Computed values

| formula | symmetry | case | theory | remark | ρ(295 K) of a square wire, w = h = 5 nm [μΩ·cm] | ρ(295 K) of a square wire, w = h = 10 nm [μΩ·cm] | ρ(295 K) of a square wire, w = h = 20 nm [μΩ·cm] |
|---|---|---|---|---|---|---|---|
| YCoSi2 | Cmcm | (101) single crystal, in-plane transport perpendicular to [10-1], fully diffuse surface scattering (p = 0) | r2SCAN + a Boltzmann size-effect model | not checked against measurements; its bulk resistivity comes from a calculation that missed its lab check | 162 | 116 | 94.0 |
| MoPt2-type WPt2 | - | (001) single crystal, in-plane transport perpendicular to [100], fully diffuse surface scattering (p = 0) | r2SCAN + a Boltzmann size-effect model | not checked against measurements; its bulk resistivity comes from a calculation that missed its lab check | 46.4 | 33.2 | 26.6 |